Formula  Case  Functional  Remark  Result
the aqueous equilibrium [Y(C2O4)(H2O)7]⁺ + C2O4²⁻ ⇌ [Y(C2O4)2(H2O)4]⁻ + 3 H2O  ligand, in any protonation state: oxalate  PBE0-D3(BJ)/SMD//B3LYP-D4 with 12 explicit outer waters  the same calculation in ωB97M-V/SMD missed its lab check; the method's mean absolute error on like measurements is 3.3 log units  decadic logarithm of the complexation constant at 25 °C 9.2
H–Si(110) (one H on each surface Si)  ordered monolayer of the alkyne C6H10 (Si-H* + R-C≡CH → Si-CH=CHR*, R = butyl), 3.19 molecules/nm², 2 per cell  rev-vdW-DF2  -  number of gauche defects in the tails 0 per cell; average number of bonds formed with the substrate 1 per molecule; mean bonding distance between carbon in the molecule and silicon in the surface 1.87 Å
SiO2 on Si(110)  O atom (bonded to 2 Si at 1.64 Å with an angle of 124°; 2.7 Å from the defect's centre; 3.6 Å into the amorphous SiO2 from the interface) at a Si dangling bond (backed by three O) with added OH (charge 0; 4.5 Å into the amorphous SiO2 from the interface) in a stack  PBEsol ΔSCF on HSE06 geometries  atoms' shifts narrowly missed their lab check; one small model of the interface  O 1s chemical shift from the average binding energy in the bulk-like region of the amorphous SiO₂ in the absence of the defect 0.15 eV; O 1s binding energy shift due to initial-state effects, relative to the line averaged over the interior of the amorphous SiO₂ before the defect is introduced 0.37 eV; O 1s CLS, screening part (ref. mean line inside defect-free a-SiO₂) -0.22 eV
Sn(NMe2)4 adsorbed on hydroxylated monoclinic HfO2(001), with 7.6 bridging OH per nm²  non-dissociative adsorption, θ = 0.95 nm⁻²  r2SCAN+rVV10  at best metastable, as a reacted form is lower in r2SCAN+rVV10  q_ads (Bader, net) 0.13 e; adsorbate-induced shift of the vacuum level -0.68 eV
hydrogen-terminated germanium (111) with one Ge-H bond per top-layer atom  etch step (*Ge)SiH2F → *GeF + SiH2(g) (SiH2 leaving), lateral cell size: 1.25 nm²  HSE06-D3(BJ)//r2SCAN+rVV10 with a CCSD(T) cluster correction  r2SCAN+rVV10 missed its lab check on barriers; a lower path may exist; other bonds change too; the products lie above the transition state; the saddle covers only part of the step  activation energy 3.00 eV; overall Ea (max. rise from any state to a later one, incl. desorption) 3.76 eV
Ag-decorated Σ3(112)/[1-10] STGB in fcc-Rh  sitting substitutionally on Rh positions, solute excess counted as 1.41 solute atoms per nm²  LAK + Landauer transport  the same calculation in r2SCAN missed its lab check on pure metals' clean boundaries; may not be converged  increase in resistance-area product over the clean boundary 0.025 fΩ m²; area-normalized resistance 0.372 fΩ m²; mean electron reflection probability 46.5 %; area-normalised Landauer conductance, G/A 1.249 ×10¹⁵ S/m²
amorphous In-Zn oxide (In:Zn = 2:1)  In atom (bonded to 6 O; 3.49 Å from the defect) at interstitial H (charge -1; as H on metal; nearest metals Zn at 2.0 Å, In at 2.0 Å, Zn at 2.0 Å, Zn at 2.3 Å and Zn at 3.1 Å)  LAK on r2SCAN geometries  such values missed their lab check, which had only other elements; a learned potential made the glass; it may ionize in a larger cell; usually not the lowest form at this charge; the sign means little, as η is near 1  ¹¹⁵In NQCC (C_Q) -132 MHz
nitrogen substituting for oxygen near the interface of amorphous SiO₂ on amorphous InGaZnO₄  3.0 Å from interface 1 on the amorphous InGaZnO₄ side  HSE06  one site in one model; one charge is only metastable; the glass itself may hold the carrier; includes a wider rearrangement of the stack; an unsure charge correction; its depth differs with its charge; this method missed its lab check  (+4/+3) charge transition level above the VBM of amorphous InGaZnO₄ 2.63 eV
amorphous Ga₂O₃ (a-Ga₂O₃)  Ga atom (bonded to 5 O at 1.89 to 1.99 Å), melt-quench model no. 7, without defects  HSE06 on r2SCAN geometries  such values missed their lab check; a learned potential made the glass  gallium-71 quadrupolar coupling C_Q 20.5 MHz
SnO₂ (tetragonal, P42/mnm) with 4.17% Mn occupancy of the Sn site (1.1×10²¹ cm⁻³)  periodic charge-neutral doping, pristine r2SCAN lattice constants, SOC not included  TASK on r2SCAN geometries  not checked against measurements; other states lie between the host-like edges  calculated dopant-induced band-gap change ΔEg between host-derived band edges 0.036 eV
decomposition of CCCHCCC* to CCHCC* + C2* on the (110) face of IrAl terminated by both aluminum and iridium and carrying 15.6 Al adatoms per square nanometer  periodic surface cell of 1.02 square nanometres  rev-vdW-DF2  the barrier may be too high, as the path starts above the reactants' lowest state  d(C–C) at the saddle point for the bond being cleaved 2.04 Å; absolute value of the transition-state imaginary frequency, frozen slab 342 cm^-1; ZPVE correction to the forward barrier height -0.09 eV
SiF₃(Ge(SiH₃)₃) + H₂O → SiF₃(OH) + GeH(SiH₃)₃ (in water)  1 M undissociated species in pure water, implicit solvent only  ωB97M-V/SMD//B3LYP-D4  checked against only a few measurements  ΔG_rxn at 25 °C -92.7 kJ/mol; electronic energy change of the reaction -69.5 kJ/mol